compound, system, theory, remark, spin-up minus spin-down s-electron count in the atomic PAW sphere [electrons]
amorphous InGaZnO4 of low density (5.24 g/cm³), "H atom (neighbours Zn at 1.66 Å (which has 3 O), In at 1.97 Å (4 O); nearest O at 2.55 and 2.59 Å) at an O vacancy holding one H (charge 0; as H on metal; the missing O was bonded to 1 Ga and 2 Zn; nearest metals Ga at 1.7 Å, Zn at 1.8 Å, Zn at 1.8 Å, In at 3.1 Å and Zn at 3.5 Å)", LAK on r2SCAN geometries, a learned potential made the glass; it may ionize in a larger cell; this form is never the stable one in HSE06, 0.024